Simulation summary

Formula	Symmetry	Theory	Resistivity times mean free path along worst axis [×10⁻¹⁶ Ω m²]
CaAgZn	#62	r2SCAN meta-GGA	17.1